Calculations on orthorhombic CdMg₃SeTe₃ (#25) with GGA-PBEsol yield a lattice parameter along the a axis of 4.488 Å, a lattice parameter b of 8.995 Å, a c lattice constant of 6.305 Å, a ρ_calc of 4.222 g cm⁻³, an average nearest-neighbor distance of 2.689 Å and a mean separation ⟨d⟩ between tellurium and its 4 closest neighbors of 2.784 Å. Calculations on a tantalum substitutional on hafnium (Ta(Hf)) in trigonal HfNbS₄ (#164) (1 out of 4) with r2SCAN+D3(BJ) yield a lattice parameter along the a axis of 3.464 Å, a c lattice constant of 11.72 Å, a ⟨d_NN⟩ (dopant site, 6-fold coordination) of 2.460 Å and a relative change in volume per atom of -2.043 %. Calculations on Ta substituting for Sc in ScNi2 (Fd-3m) (1 in 8) with GGA-PBE yield a lattice parameter along the a axis of 6.898 Å, a ⟨d_NN⟩ (dopant site, 16-fold coordination) of 2.861 Å and a relative change in volume per atom of -0.860 %. Calculations on monoclinic ordered Cd₀.₇₅Zn₀.₂₅Cl₂ (#12) with PBE+D3(BJ) yield a lattice parameter along the a axis of 16.01 Å, a lattice parameter b of 3.780 Å, a c lattice constant of 11.94 Å, a ρ_calc of 3.911 g cm⁻³, an average nearest-neighbor distance of 2.576 Å and a lattice angle β of the conventional cell of 126.3 degrees.